When HfSi (Pnma) is measured, the formation enthalpy is -142 kJ/mol (298 K). Calculations on FeB-type HfSi [Pnma, #62] with AM05 (remark: doubtful: it includes the strain energy of another functional's geometry) yield a formation energy from the elements of -0.93 eV/atom.

With rev-vdW-DF2, we obtain for As on the S site (AsS) (next to 3 Ta) in WTaS4 [P-6m2, #187] (1 in 16) a density of electronic states g(E) within roughly 0.4 eV on either side of the Fermi level of 0.368 states/eV per atom.

With PBE+rVV10L, we obtain for a nanosheet of GeP [C2/m, #12] (2 layers) (remark: doubtful: the k-mesh, or the interpolation on it, may be too coarse) an electron affinity (EA) of 4.38 eV.

Calculations on a neutral In vacancy in Sc2InAl2N5 [R-3m] (40-atom cell) with PBEsol yield a largest single-site spin moment (m_max) of 0.102 Bohr magnetons.

Experimentally, Zn0.8Mg0.2O (alloy, wurtzite, P63mc) has an optical gap of 3.75 eV (film, 300 K, nominal composition, Mg fraction 0.1725 by EDX, Tauc plot of absorption). Calculations on a neutral missing O atom (VO) (site 1 of 3) in MgZn4O5 [R-3m, #166] (40-atom cell) with PBEsol+D3(BJ) yield a calculated maximum gap around the Fermi energy of 0.275 eV and a calculated HOMO-LUMO gap of 0.275 eV.

Calculations on In2GaSb2As(010) surface [Cm, #8] (4.5 Å film) with r2SCAN yield an electron affinity (EA) of 3.74 eV.

With LDA, we obtain for Ta on the Nb site (TaNb) in NbSiC2 [P63mc, #186] (1 in 8) a density of electronic states g(E) within roughly 0.4 eV on either side of the Fermi level of 0.394 states/eV per atom.

With PBEsol, we obtain for Bi on the Te site (BiTe) (site 6 of 6) in Mo2SeTe3 [P3m1, #156] (1 in 18) (remark: doubtful) a net spin magnetic moment per cell of 0.198 Bohr magnetons and a largest single-site spin moment (m_max) of 0.035 Bohr magnetons.

With PBEsol, we obtain for Cr3Se4(001) surface [C2/m, #12] (16.8 Å film) a density of electronic states g(E) within roughly 0.2 eV on either side of the Fermi level of 0.436 states/eV per atom, a spin polarization P close to the Fermi level of 31.91 % and a largest single-site spin moment (m_max) of 3.151 Bohr magnetons.

Calculations on a neutral missing Hf atom (VHf) (6-fold site) in Zr3Hf3N8 [Imm2, #44] (28-atom cell, from the pure elements) with MACE-MPA-0+D3(BJ) (machine-learned potential) yield an E_form of 10.08 eV.

Calculations on MoRe(10-10) surface [R-3m, #166] (4.0 Å film) with PBEsol yield a WF of 4.02 eV.

With PBE, we obtain for a (0001) slab of hexagonal diamond (C) (10.4 Å film, hydrogen-capped) an ionization energy of 3.26 eV.

With optB88-vdW, we obtain for TiNiGe2(100) surface [Pmn21, #31] (3.9 Å film) a WF of 4.46 eV.

With PBEsol, we obtain for a nanosheet of Pb3GeSSe2Te (remark: doubtful) an electron affinity (EA) of 3.53 eV.

Calculations on Li4Mg2AuGa(11-20) surface [R3m, #160] (4.6 Å film) with WC yield a calculated band gap of 0.00 eV.

With PBE, we obtain for Zr3CN(0001) surface [R-3, #148] (5.3 Å film) a calculated band gap of 0.00 eV.

Calculations on the (110) surface of YScN2 [P4/mmm] (11.8 Å film) with PBE (remark: doubtful: the gap is so narrow that the bands may be crossed or inverted) yield a calculated band gap of 0.09 eV.

In experiments on undoped LiTaO3 (R3c), the band gap is 4.7 eV. With optB88-vdW, we obtain for a neutral Li vacancy in ferroelectric LiTaO3 [R3c] (40-atom cell) a calculated maximum gap around the Fermi energy of 3.561 eV and a calculated HOMO-LUMO gap of 0.000 eV.

Calculations on S substituting for N (site 4 of 4) in ScAl5N6 [R3] (1 in 12) with vdW-DF2 (remark: doubtful: it includes the strain energy of another functional's geometry) yield a ΔE_sub of 3.05 eV.

With PBEsol, we obtain for a neutral Sb vacancy (next to 1 Cd and 3 Sn) in CdSnSb2 [R3m] (28-atom cell) a density of electronic states g(E) within roughly 0.4 eV on either side of the Fermi level of 0.346 states/eV per atom.

With PBEsol, we obtain for CuGaPCl [I212121, #24] (remark: doubtful) a direction-averaged optical dielectric constant of 9.279.

With PBEsol, we obtain for Pb on the Ge site (PbGe) (site 1 of 2) in SiGe [P63mc, #186] (1 in 16) a calculated HOMO-LUMO gap of 0.000 eV.

Calculations on Ca3Ag3AsP2 [P-62c] with LDA (remark: doubtful: it includes the strain energy of another functional's geometry) yield a ΔH_mix relative to CaAgP (P-62m) and CaAgAs (P-62m) of 2.962 meV atom⁻¹.

Calculations on Ga4TeSe3 [Cm, #8] with PBE+D3 yield a hole effective mass (harmonic mean over directions) of 0.240 m0.